AuAg9In2 (No. 123), Pb substituting for In (PbIn), 1/4 substitution by r²SCAN (remark: doubtful) => density of states N(E) averaged over approximately EF ± 0.4 eV 0.295 states/eV per atom
W2Nb2C3 (No. 139) by r²SCAN => density of states N(E) averaged over approximately EF ± 0.4 eV 0.462 states/eV per atom
Ti7CN6 (R-3m), O substituting for N (site 2 of 3), 16.7% O by GGA-PBE => density of states N(E) averaged over approximately EF ± 0.4 eV 0.415 states/eV per atom
SnSi3Ge4 (No. 156) by DFT-LDA => density of states N(E) averaged over approximately EF ± 0.4 eV 0.104 states/eV per atom
Si3GeSn2 (No. 156), neutral Si on the Sn site (SiSn) (next to 3 Ge and 1 Si), 24-atom supercell by DFT-LDA => density of states N(E) averaged over approximately EF ± 0.4 eV 0.064 states/eV per atom
tr3-CaSi2, neutral C interstitial (C_i), biaxial ε∥ = -1.2% on (0001), 48 atoms/cell by GGA-PBE => density of states N(E) averaged over approximately EF ± 0.4 eV 0.199 states/eV per atom
pyrite-type PtSb2 (No. 205), neutral vacant Sb site (VSb), 24-atom supercell by GGA-PBEsol => density of states N(E) averaged over approximately EF ± 0.4 eV 0.313 states/eV per atom
Y4Pt4SnGe3 (No. 215) by GGA-PBEsol => density of states N(E) averaged over approximately EF ± 0.4 eV 0.937 states/eV per atom, highest Γ-point phonon frequency of the simulation cell 197.1 cm^-1
CSi3 (No. 156), neutral vacant Si site (VSi) (site 5 of 6), biaxial ε∥ = -0.5% on (0001), 32 atoms/cell by GFN1-xTB (tight binding) => density of states N(E) averaged over approximately EF ± 0.4 eV 0.217 states/eV per atom
PtSSe (No. 12) by GGA-PBE => density of states N(E) averaged over approximately EF ± 0.4 eV 0.192 states/eV per atom
Nb3W3C5 (No. 8) by r²SCAN => density of states N(E) averaged over approximately EF ± 0.4 eV 0.387 states/eV per atom
Ta5NbC3 (No. 1), neutral vacant Ta site (VTa) (site 2 of 5), 36-atom supercell by r²SCAN => density of states N(E) averaged over approximately EF ± 0.4 eV 0.371 states/eV per atom
ilmenite AgBiO3 by r²SCAN => density of states N(E) averaged over approximately EF ± 0.4 eV 0.650 states/eV per atom
WRuN (P4/nmm), C substituting for N, 25% C by revTPSS => density of states N(E) averaged over approximately EF ± 0.4 eV 0.629 states/eV per atom
PtNi3Ge2Si2 (P4mm), Al substituting for Si (10-fold site), under -1% of biaxial strain in the (001) plane, 25% Al by GGA-PBEsol => density of states N(E) averaged over approximately EF ± 0.4 eV 0.268 states/eV per atom
rock-salt ZrN, neutral vacant Zr site (VZr), 32-atom supercell by GGA-PBE => density of states N(E) averaged over approximately EF ± 0.4 eV 0.317 states/eV per atom
HfAl3 (No. 12) by GGA-PBEsol => density of states N(E) averaged over approximately EF ± 0.4 eV 0.273 states/eV per atom
ZrTa2C3 (Pmmn) by GGA-PBE (remark: doubtful) => density of states N(E) averaged over approximately EF ± 0.4 eV 0.286 states/eV per atom
ScBS3 (No. 119), Si substituting for B (SiB), 1/5 substitution by GGA-PBEsol (remark: doubtful) => density of states N(E) averaged over approximately EF ± 0.4 eV 0.080 states/eV per atom
HfC (No. 139), Sc substituting for Hf (ScHf), 6.25% Sc doping, +0.5% biaxial strain in the (001) plane by GGA-PBE => density of states N(E) averaged over approximately EF ± 0.4 eV 0.147 states/eV per atom
MoRu7 (No. 35), Pb substituting for Mo (PbMo), 1/4 substitution by GGA-PBEsol => density of states N(E) averaged over approximately EF ± 0.4 eV 0.814 states/eV per atom
SnGe6Si3 (R3m) by GGA-PBE (remark: doubtful: it relaxed to a cell whose proportions differ from the given one's by over 8%) => density of states N(E) averaged over approximately EF ± 0.4 eV 0.071 states/eV per atom
Zr2TaNbN4 (No. 187), neutral Ta on the Nb site (TaNb), 32-atom supercell by GGA-PBE => density of states N(E) averaged over approximately EF ± 0.4 eV 0.379 states/eV per atom
Sn2SiGe3 (No. 156), In substituting for Sn (InSn) (next to 3 Ge and 1 Si), 1/8 substitution by rev-vdW-DF2 => density of states N(E) averaged over approximately EF ± 0.4 eV 0.150 states/eV per atom